DFT results

LAK on r2SCAN geometries run on amorphous InGaZnO4, Ga atom (bonded to 5 O; 3.51 Å from the defect) at interstitial H (charge -1; as a hydroxyl; nearest metals Ga at 2.3 Å, Ga at 2.4 Å, Zn at 2.4 Å, In at 2.6 Å and Zn at 2.7 Å) (remark: such values missed their lab check; a learned potential made the glass; it may ionize in a larger cell; metals trap two of the electrons, and in HSE06 such forms are almost never as stable as charge +1; includes a lasting rearrangement of the glass) finished: ⁷¹Ga quadrupole coupling C_Q (eQV_zz/h) = 14.8 MHz
r²SCAN run on Pca2₁ HfO2, (111) film at +2% biaxial strain, single domain, axis 1 the long one and 3 along the polarization as counted from fluorite (remark: not checked against measurements) finished: stiffness coefficient C11 = 287 GPa, stiffness coefficient C22 = 394 GPa, stiffness coefficient C33 = 392 GPa, stiffness coefficient C23 = 116 GPa, stiffness coefficient C13 = 69 GPa, stiffness coefficient C12 = 100 GPa